Simulation summary

[transition-state theory on r²SCAN+rVV10] chlorine-functionalized SiO₂(101) in the α-cristobalite phase with 4.9 Cl per nm², reaction MoCl5 → MoCl4(Cl)* + Cl* (in which the surface's Si-Cl bond parts, with what it took from the surface in brackets), lateral cell area 1.63 nm², under 10 Pa of gas (remark: this method missed its lab check on sticking probabilities): Arrhenius parameter Ea for the rate constant from the adsorbed state at 250 °C = 1.38 eV, log10 of the prefactor of the reaction from the adsorbed state in s⁻¹ at 250 °C = 11.7, log10 of the forward rate constant from the adsorbed state (s⁻¹) at 250 °C = -1.6, log10 of the reverse rate constant in s⁻¹ at 250 °C = -1.8, log10 of the forward rate per site in s⁻¹ at 250 °C, ignoring the reverse reaction = -11.8
[transition-state theory on rev-vdW-DF2//r²SCAN+rVV10] TiN (100), bare, bis(ethylcyclopentadienyl)ruthenium adsorbed on a full inhibitor layer of acetone (bound by acetone → C3H5O* + ½ H2; 3.4 per nm²), less one molecule per cell,, lateral cell area 1.78 nm², under 10 Pa of gas (remark: not checked against measurements; with estimated vibrations): log10 of the equilibrium site occupancy (fraction of sites) by the intact molecule at 250 °C, neglecting reactions = -5.7
[HSE06-D3(BJ)//r²SCAN+rVV10] bare noncrystalline HfO₂, reaction Ru(tmm)(CO)3 → Ru(tmm)(CO)2* + CO (Ru(tmm)(CO)3 = tricarbonyl(trimethylenemethane)ruthenium) at a full inhibitor layer of aniline (bound by aniline → C6H6N* + H*; 1.7 per nm²), in-plane cell area 1.19 nm² (remark: not checked against measurements; one patch of a glass that a learned potential made): reaction energy with the products still adsorbed, referenced to the separated reactants = 0.45 eV, overall energy change of reaction from isolated reactants to isolated products = 0.50 eV
[transition-state theory on r²SCAN+rVV10] W(110) (clean surface), reaction C2H5O* → C2H5* + O* at a full inhibitor layer of ethanol (bound by EtOH → C2H5O* + ½ H2; 6.7 per nm²), in-plane cell area 1.48 nm² (remark: this method missed its lab check on layers' densities and losses; a lower path may exist; the products may lie far above their lowest places; with estimated vibrations): log10 of the reverse rate constant in s⁻¹ at 250 °C = -7.9